DFT results

PdTe2Br6 (P-1, No. 2), at a pressure of 8 GPa by LDA => orientationally averaged effective hole mass (harmonic average) 0.587 mₑ
Ti2CSb (P6_3/mmc, No. 194) by PET-OMat-S (machine-learned potential) => B0 128 GPa
Sc5In3 (Cmmm, No. 65) by r²SCAN-L => D(E) averaged from about 0.2 eV below to about 0.2 eV above EF 1.258 states/eV per atom
Cd2Hg3S2Se3 (Cm), -2.4% biaxial strain in the (100) plane by N12 => E(ε) − E(0) 7.785 meV/atom, mean biaxial stress (tension positive) -1.769 GPa
Al3Se2S (C2/m), C2/m order by SG4 => D(E) averaged from about 0.4 eV below to about 0.4 eV above EF 0.412 states/eV per atom
CeV2 (P6/mmm, No. 191) by r²SCAN => average volume per atom 18.8 A^3/atom
LaCoPbN (P4/nmm) by r²SCAN => net magnetization 0.36 μB/atom
Ta3Ni (Pm-3n, No. 223), with the lattice vectors of Ta3Ru by r²SCAN => B0 181 GPa